Calculated properties

| compound | case | functional | remark | result |
|---|---|---|---|---|
| a-HfO$_2$ slab with 6.7 surface OH per nm² | reaction O-H* + Ru(tmm)(CO)3 → O-Ru(CO)3(tmm·H)* (Ru(tmm)(CO)3 = tricarbonyl(trimethylenemethane)ruthenium) at a full inhibitor layer of ethanol (bound by EtOH + OH* → C2H5O* + H2O; 5.9 per nm²), less one molecule per cell,, simulation cell cross-section 1.19 nm² | ωB97M-V//r²SCAN+rVV10 | not checked against measurements; from a constrained structure, not a true saddle; one patch of a glass that a learned potential made | apparent activation energy relative to the separated reactants 1.80 eV; activation barrier from the adsorbed state 2.55 eV; ΔE‡ shift of the TS level by the inhibitor (inhibited − uninhibited, best site on each) 1.24 eV |
| a-Al$_2$O$_3$ slab with 7.2 surface OH per nm² | reaction [C5H7O2]* + AlMe2(OiPr) → Me* + [C5H7O2]AlMe(OiPr)* (AlMe2(OiPr) = isopropoxodimethylaluminium) at a full inhibitor layer of acetylacetone (enol) (bound by Hacac + OH* → C5H7O2* + H2O; 3.6 per nm²), less one molecule per cell,, simulation cell cross-section 1.11 nm² | HSE06-D3(BJ)//r²SCAN+rVV10 | not checked against measurements; a higher saddle may lie on the way; one patch of a glass that a learned potential made; the slab has a lower form | apparent activation energy relative to the separated reactants -0.02 eV; activation barrier from the adsorbed state 1.33 eV |
| a-SiO$_2$ slab with 4.1 surface OH per nm² | reaction O-H* + HfCp(NMe2)3 → O-Hf(C5H5)(NMe2)2* + HNMe2 (HfCp(NMe2)3 = (cyclopentadienyl)tris(dimethylamido)hafnium) at a full inhibitor layer of pivalic acid (bound by tBuCOOH + OH* → C5H9O2* + H2O; 2.8 per nm²), less one molecule per cell,, simulation cell cross-section 1.45 nm² | HSE06-D3(BJ)//r²SCAN+rVV10 | not checked against measurements; an unconfirmed saddle; one patch of a glass that a learned potential made; the slab has a lower form | apparent activation energy relative to the separated reactants -0.23 eV; activation barrier from the adsorbed state 0.84 eV; ΔE‡ shift of the TS level by the inhibitor (inhibited − uninhibited, best site on each) 1.44 eV |
| amorphous Si$_3$N$_4$ with 4.3 NH$_2$ and 4.3 NH per 100 Å² of surface | reaction [C5H7O2]* + Ru(cymene)(chd) → [C5H7O2]Ru(cymene)* + chd (Ru(cymene)(chd) = (1,3-cyclohexadiene)(p-cymene)ruthenium) at a full inhibitor layer of acetylacetone (enol) (bound by Hacac + NH2* → C5H7O2* + NH3; 3.4 per nm²), less one molecule per cell,, simulation cell cross-section 1.16 nm² | rev-vdW-DF2//r²SCAN+rVV10 | not checked against measurements; from a constrained structure, not a true saddle; its edge-sharing tetrahedra may be unusually reactive; one patch of a glass that a learned potential made; the products lie above the transition state; the slab has a lower form | apparent activation energy relative to the separated reactants 1.85 eV |
| Ru(0001) (clean surface) | reaction Ta(NMe2)5 → Ta(NMe2)4* + NMe2* (Ta(NMe2)5 = pentakis(dimethylamido)tantalum) at a full inhibitor layer of aniline (bound by aniline → C6H6N* + ½ H2; 1.9 per nm²), simulation cell cross-section 1.57 nm² | r²SCAN+rVV10 | not checked against measurements | apparent activation energy relative to the separated reactants 0.82 eV; activation barrier from the adsorbed state 1.96 eV; ΔE‡ shift of the TS level by the inhibitor (inhibited − uninhibited, best site on each) 3.14 eV |
| W(110) (clean surface) | reaction HfCp(NMe2)3 → C11H22HfN3* + H* (by C-H scission; HfCp(NMe2)3 = (cyclopentadienyl)tris(dimethylamido)hafnium) at a full inhibitor layer of acetic acid (bound by AcOH → C2H3O2* + ½ H2; 7.4 per nm²), less one molecule per cell,, simulation cell cross-section 1.48 nm² | r²SCAN+rVV10 | not checked against measurements | apparent activation energy relative to the separated reactants 1.94 eV; activation barrier from the adsorbed state 2.45 eV; ΔE‡ shift of the TS level by the inhibitor (inhibited − uninhibited, best site on each) 5.15 eV |
| amorphous Si$_{44}$N$_{62}$H$_{26}$ (a model of SiN:H at 20 at.% H concentration) | reaction Si-H + H2 → Si-H + H2 of one molecule with one Si-H bond, minimum over the sampled bonds of this type | rev-vdW-DF2 on r²SCAN+rVV10 geometries | barely checked against measurements; the glass is a bond-switching model; probably about 0.2 eV too low, to judge by coupled cluster on molecules | E$_{TS}$ (vs. free gas + empty glass) 1.78 eV |
| Mo(110) (clean surface) | reaction [C5H14NSi]* + SiH2(NEt2)2 → NEt2* + [C5H14NSi]SiH2(NEt2)* (SiH2(NEt2)2 = bis(diethylamino)silane) at a full inhibitor layer of (dimethylamino)trimethylsilane (bound by SiMe3(NMe2) → SiC5H14N* + ½ H2; 2.0 per nm²), simulation cell cross-section 1.54 nm² | rev-vdW-DF2//r²SCAN+rVV10 | not checked against measurements; from a constrained structure, not a true saddle | apparent activation energy relative to the separated reactants 2.79 eV; activation barrier from the adsorbed state 3.31 eV |